Simulation summary

According to DFT-PBEsol, a monoclinic CoGe(110) slab (10.6 Å slab) has a mean distance to the nearest neighbour of 2.328 Å, a distance between the film's outermost nuclei of 10.01 Å and a shortest distance between two atoms of 2.274 Å.
According to DFT-PBE, Si_As in ordered GaAs0.25Sb0.75 (space group R3m, #160) (substituted fraction x = 1/4) has a substitution energy of 0.96 eV.
At the DFT-PBE level, Mg2GeSiN4 (space group Pc, #7) shows a lattice constant a of 5.125 Å, a lattice constant b of 6.583 Å, a lattice constant c of 5.421 Å, a density of 3.729 g/cm³, a mean distance to the nearest neighbour of 1.870 Å and a β of the conventional cell of 90.03 °.
At the DFT-PBEsol level, In2Al2P3As (space group Pm, #6) shows a computed widest gap near the Fermi level of 0.946 eV and a computed gap between filled and empty levels of 0.946 eV.
At the DFT (LDA) level, a TiSiC2(11-20) slab (space group P3m1, #156) (8.1 Å slab) shows a computed smallest direct gap of 0.997 eV.
At the DFT-PBE level, SrPbTiSnO6 (space group F-43m) shows an energy of formation of -2.25 eV per atom.
According to DFT-PBEsol, a neutral Zn vacancy in Zn4SnSiO8 (space group I-4) (28-atom cell) has a mean outward shift of the defect site's first shell of neighbours of 0.095 Å and a largest shift of a host atom of 0.223 Å.
According to DFT-PBE, In_Sn in chalcopyrite MgSnAs2 (substituted fraction x = 1/8) has a substitution energy of 0.49 eV.
At the DFT-PBE level, P_N (next to 3 Al and 1 Sc) in ordered Sc0.5Al0.5N (space group P3m1, #156) (substituted fraction x = 1/18) shows a lattice constant a of 3.378 Å, a lattice constant c of 5.257 Å, a mean distance from the doped site to its 4 nearest neighbours of 2.383 Å and a change in volume per atom of 3.513 %.
According to DFT-PBE, a sheet of W2MoS5Se (space group Cm) (1 layer) (remark: doubtful) has an ionization potential of 5.79 eV.
At the MACE-MPA-0+D3(BJ) (machine-learned potential) level, YSc2AlO6 (space group R3, #146) shows a volume of 11.6 Å³ per atom.
At the PET-MAD-S 1.6+D3(BJ) (machine-learned potential) level, neutral V_Te (next to 1 Bi and 2 Sb) in BiSb3Se3Te3 (space group Pm, #6) (relative to the pure elements, supercell of 40 atoms) shows a defect formation energy of 1.59 eV.
At the mBJ level, Ag4Zn2Si2S5O3 (space group P1, #1) shows a computed band gap of 2.22 eV.
At the MACE-MPA-0 (machine-learned potential) level, La4Sn2Pb (space group I-42d, #122) shows a transverse speed of sound in a polycrystal of 1.821 km/s and an elastic Debye temperature of 185.7 K.
According to rev-vdW-DF2, F_O in rutile-type IrO2 (substituted fraction x = 1/16) has a density of states within about 0.4 eV of the Fermi level of 0.459 states/eV per atom.
According to DFT-PBEsol, layered LiCoO2 (space group R-3m) has a computed band gap of 0.97 eV.
According to r2SCAN+D4, a neutral P vacancy (site 2 of 4) in In3GaP4 (space group P1) (32-atom cell, from the pure elements) (remark: doubtful: it includes the strain energy of another functional's geometry) has a defect formation energy of 2.87 eV.
At the DFT-PBE level, the (100) surface plane of rutile (TiO2) (7.0 Å slab) shows a mean distance to the nearest neighbour of 1.883 Å, a distance between the film's outermost nuclei of 6.535 Å and a shortest distance between two atoms of 1.855 Å.
At the DFT-r2SCAN level, neutral V_Li (13-fold site) in α-LiH2N (32-site supercell) shows a computed widest gap near the Fermi level of 2.915 eV and a computed gap between filled and empty levels of 0.406 eV.
At the DFT (LDA) level, cotunnite-type PbF2 shows a computed band gap of 4.11 eV. Experiment gives PbF2 (CaF2 type, Fm-3m) a band gap of 5.0 eV (approximate).
According to DFT-PBEsol, PbSn4Se5 (space group I4/mmm) has an energy of formation of -0.47 eV per atom.
At the rev-vdW-DF2 level, a sheet of BiSbSeTe2 (space group Pm) (1 layer) shows a mean electron mass of 0.11 electron masses.
According to DFT-PBEsol, NaAgLi2H8N4 (space group C2, #5) has a computed band gap of 2.18 eV.
According to DFT (LDA), the (100) surface of LaLuO3 (space group Pnma) (5.9 Å film) has a mean distance to the nearest neighbour of 2.124 Å, a distance between the film's outermost nuclei of 4.668 Å and a shortest distance between two atoms of 2.042 Å.
According to DFT-PBEsol, an ordered Ta0.5Nb0.5N(11-20) slab (space group P-6m2, #187) (4.4 Å slab) has a work function of 4.06 eV.
According to PET-OMat-S (machine-learned potential), Nb4AsP3 (space group Cm) has an energy of formation of -0.90 eV per atom.
At the DFT (LDA) level, S_F in wurtzite LiF (substituted fraction x = 1/18) shows a net spin moment of the cell of 1 μB and a largest spin moment on one atom of 0.766 μB.
According to PBE+D3(BJ), Mg_Ga in Ag2Ga2TeSe3 (space group Fmm2, #42) (substituted fraction x = 1/8) (remark: doubtful: it includes the strain energy of another functional's geometry) has a substitution energy of -0.70 eV.
According to optB88-vdW, neutral V_Nb (site 2 of 3) in TiNb3Al2C2 (space group P3m1, #156) (relative to the pure elements, supercell of 32 atoms) (remark: doubtful: it includes the strain energy of another functional's geometry) has a defect formation energy of 4.18 eV.
According to RPBE, a Mg2AsCl(11-20) slab (space group R3m, #160) (6.5 Å slab) has an electron affinity of 3.84 eV.
At the r2SCAN+D3(BJ) level, the (100) surface of Li2VAlO4 (space group Pmmn) (6.0 Å film) shows a net moment of 0.25 μB per atom.
According to DFT (LDA), Al_In in Ni6InAs (space group P4/mmm, #123) (substituted fraction x = 1/4) has a density of states within about 0.4 eV of the Fermi level of 0.701 states/eV per atom.